First-principles data

- Mg5YAg6 (P2/m), (001) surface, 21.3 Å film: PET-OMat-S (machine-learned potential) surface energy 0.75 J/m²